DFT results

With transition-state theory on optB88-vdW//r2SCAN+rVV10, we obtain for the reaction [C3H7O]* + Ru(EtCp)2 → EtCp* + [C3H7O]Ru(EtCp) (Ru(EtCp)2 = bis(ethylcyclopentadienyl)ruthenium) at a full inhibitor layer of isopropanol (bound by iPrOH → C3H7O* + ½ H2; 5.0 per nm²) on bare TiN(100) (1.78 nm² cell, gas at 10 Pa) (remark: not checked against measurements; from a constrained structure, not a true saddle; with estimated vibrations) a log10 of the probability of reaction per gas-surface collision at 250 °C of -82.9.

With transition-state theory on r2SCAN+rVV10, we obtain for the reaction Mo(C6H6)2 → C12H11Mo* + H* (by C-H scission) at a full inhibitor layer of acetic acid (bound by AcOH → C2H3O* + O* + ½ H2; 3.9 per nm²), less one molecule per cell, on bare Mo(110) slab (at a gas pressure of 10 Pa, in a 1.54 nm² simulation cell) (remark: not checked against measurements; a spectator ligand has slipped on or left its metal; a structure isn't fully relaxed; an unconfirmed saddle; the inhibitors move aside, over an unknown barrier; with estimated vibrations) a log10 of the probability of reaction per gas-surface collision at 250 °C of 0.0.

Calculations on the reaction [C4H10O3P]* + Mo(CO)6 → [C4H10O3P]Mo(CO)5* + CO at a full inhibitor layer of butylphosphonic acid (bound by BuPO3H2 + OH* → PC4H10O3* + H2O; 5.4 per nm²), less one molecule per cell, on amorphous Al2O3 with 7.2 OH per nm² (1.11 nm² cell, gas at 10 Pa) with transition-state theory on HSE06-D3(BJ)//r2SCAN+rVV10 (remark: not checked against measurements; no saddle was found; one patch of a glass that a learned potential made; the products lie above the transition state; the reference layer relaxed to a lower form; the slab has a lower form; with estimated vibrations) yield a log10 of the probability of reaction per gas-surface collision at 250 °C of -16.5.

Calculations on the reaction Ru(dmbd)(CO)3 → Ru(dmbd)(CO)2* + CO* (Ru(dmbd)(CO)3 = tricarbonyl(2,3-dimethylbutadiene)ruthenium) on bare Ru(0001) slab (at a gas pressure of 10 Pa, in a 1.01 nm² simulation cell) with transition-state theory on rev-vdW-DF2//r2SCAN+rVV10 (remark: this method missed its lab check on sticking probabilities; an upper limit; no saddle was found) yield a log10 of the probability of reaction per gas-surface collision at 250 °C of 0.0.